Formula; Space group; Case; Method; Remark; Isotropic component of the ¹⁷⁷Hf hyperfine tensor [MHz]; Dipolar ¹⁷⁷Hf hyperfine coupling constant T (A∥ = a_iso + 2T) [MHz]
ferroelectric orthorhombic HfO₂; -; substitutional Ti on the Hf site, charge -2, spin 1, about C1 symmetry, nucleus: Hf with 7 O at 2.04 to 2.23 Å, 3.88 Å from the atom with the most spin; PBEsol on HSE06 geometries; "hardly checked against measurements for such a metal; the electron may be partly the host's own; the isotropic part lacks core polarization"; 3.19; 0.15
ordered Hf₀.₅Zr₀.₅O₂; Pc; pair made of an O vacancy and substitutional Ga on the Hf site, polar orthorhombic phase, Hf and Zr in alternate (001) planes, charge +2, spin 1/2, on the O site with 2 Hf and 1 Zr at a mean 2.11 Å, about C1 symmetry, nucleus: Hf with 7 O at 2.01 to 2.41 Å, 2.41 Å from the atom with the most spin; HSE06; the isotropic part lacks core polarization; -9.19; -0.65